compound; symmetry; theory; result; measured
VBr2·2H2O; C2/m; r²SCAN+U+rVV10; "electron density-of-states effective mass 3.6 m_e; Nc at room temperature 1.7e+20 cm^-3; energy separation to the next conduction band of the same spin 0.61 eV; effective mass of a hole (m*h) 46 m_e; valence-band density-of-states effective mass 18 m_e; effective density of states at the valence band edge at room temperature 1.9e+21 cm^-3"; -
K2Al2Sb3; P21/c; r²SCAN+rVV10; "electron density-of-states effective mass 1.2 m_e; Nc at room temperature 3.2e+19 cm^-3; energy separation to the next conduction band 0.00 eV; effective mass of a hole (m*h) 0.54 m_e; valence-band density-of-states effective mass 1.7 m_e; effective density of states at the valence band edge at room temperature 5.4e+19 cm^-3"; -
SnCdF6; R-3; r2SCAN meta-GGA; "electron density-of-states effective mass 0.53 m_e; Nc at room temperature 9.7e+18 cm^-3; effective mass of a hole (m*h) 4.4 m_e; valence-band density-of-states effective mass 18 m_e; effective density of states at the valence band edge at room temperature 2e+21 cm^-3; VB1–VB2 splitting 0.00 eV"; -
AlRb2HF4; P4/mmm; r2SCAN meta-GGA; "electron density-of-states effective mass 1.2 m_e; Nc at room temperature 3.4e+19 cm^-3; energy separation to the next conduction band 2.20 eV; effective mass of a hole (m*h) 6.9 m_e; valence-band density-of-states effective mass 11 m_e; effective density of states at the valence band edge at room temperature 9.6e+20 cm^-3"; -
CrSr2O3Cl; P4/nmm; r²SCAN+U; "electron density-of-states effective mass 4.5 m_e; Nc at room temperature 2.4e+20 cm^-3; energy separation to the next conduction band of the same spin 0.00 eV; effective mass of a hole (m*h) 3.7 m_e; valence-band density-of-states effective mass 7.0 m_e; effective density of states at the valence band edge at room temperature 4.6e+20 cm^-3"; -
NbAlBa4O8; P2_1/c; r2SCAN meta-GGA; "electron density-of-states effective mass 4.2 m_e; Nc at room temperature 2.1e+20 cm^-3; energy separation to the next conduction band 0.00 eV; effective mass of a hole (m*h) 11 m_e; valence-band density-of-states effective mass 13 m_e; effective density of states at the valence band edge at room temperature 1.2e+21 cm^-3"; -
CsKLi2Se2; P4mm; r²SCAN+rVV10; "electron density-of-states effective mass 0.32 m_e; Nc at room temperature 4.5e+18 cm^-3; energy separation to the next conduction band 0.58 eV; effective mass of a hole (m*h) 1.3 m_e; valence-band density-of-states effective mass 2.5 m_e; effective density of states at the valence band edge at room temperature 1e+20 cm^-3"; -
C15H13BrN2; P-1; r²SCAN+rVV10; "electron density-of-states effective mass 4.4 m_e; Nc at room temperature 2.3e+20 cm^-3; energy separation to the next conduction band 0.02 eV; effective mass of a hole (m*h) 27 m_e; valence-band density-of-states effective mass 14 m_e; effective density of states at the valence band edge at room temperature 1.3e+21 cm^-3"; -
C16H28N6O16U2; P-1; r²SCAN+rVV10; "electron density-of-states effective mass 28 m_e; Nc at room temperature 3.7e+21 cm^-3; energy separation to the next conduction band 0.03 eV; valence-band density-of-states effective mass 24 m_e; effective density of states at the valence band edge at room temperature 2.9e+21 cm^-3; VB1–VB2 splitting 0.81 eV"; -
AlAcH6; R-3m; r2SCAN meta-GGA; "electron density-of-states effective mass 0.39 m_e; Nc at room temperature 6.1e+18 cm^-3; energy separation to the next conduction band 1.44 eV; effective mass of a hole (m*h) 0.84 m_e; valence-band density-of-states effective mass 2.1 m_e; effective density of states at the valence band edge at room temperature 7.7e+19 cm^-3"; -
PuLaN3; P-1; r2SCAN meta-GGA; "electron density-of-states effective mass 1.0 m_e; Nc at room temperature 2.5e+19 cm^-3; energy separation to the next conduction band of the same spin 0.38 eV; separation between the spin-up and spin-down conduction band minima 0.72 eV; effective mass of a hole (m*h) 2.9 m_e; valence-band density-of-states effective mass 2.4 m_e"; -
Na3Cs2Cl5; Immm; r²SCAN+rVV10; "electron density-of-states effective mass 0.58 m_e; Nc at room temperature 1.1e+19 cm^-3; energy separation to the next conduction band 1.20 eV; effective mass of a hole (m*h) 11 m_e; valence-band density-of-states effective mass 18 m_e; effective density of states at the valence band edge at room temperature 1.9e+21 cm^-3"; -
double perovskite CuCs2SbBr6; -; r²SCAN+rVV10; "electron density-of-states effective mass 0.70 m_e; Nc at room temperature 1.5e+19 cm^-3; energy separation to the next conduction band 2.24 eV; effective mass of a hole (m*h) 0.38 m_e; valence-band density-of-states effective mass 1.1 m_e; effective density of states at the valence band edge at room temperature 2.7e+19 cm^-3"; -
AuCuRb2O4; Amm2; r2SCAN meta-GGA; "electron density-of-states effective mass 2.5 m_e; Nc at room temperature 9.7e+19 cm^-3; energy separation to the next conduction band 1.22 eV; effective mass of a hole (m*h) 2.5 m_e; valence-band density-of-states effective mass 7.6 m_e; effective density of states at the valence band edge at room temperature 5.3e+20 cm^-3"; -
CeLa3Na4S8; R-3m; r²SCAN+rVV10; "electron density-of-states effective mass 1.0 m_e; Nc at room temperature 2.6e+19 cm^-3; energy separation to the next conduction band of the same spin 0.00 eV; separation between the spin-up and spin-down conduction band minima 0.06 eV; valence-band density-of-states effective mass 18 m_e; effective density of states at the valence band edge at room temperature 1.9e+21 cm^-3"; -
bunsenite (nickel oxide); -; r²SCAN+U; "electron density-of-states effective mass 3.8 m_e; Nc at room temperature 1.8e+20 cm^-3; energy separation to the next conduction band of the same spin 0.67 eV; effective mass of a hole (m*h) 1.1 m_e; valence-band density-of-states effective mass 4.1 m_e; effective density of states at the valence band edge at room temperature 2e+20 cm^-3"; hole mass 6 m_e (rocksalt)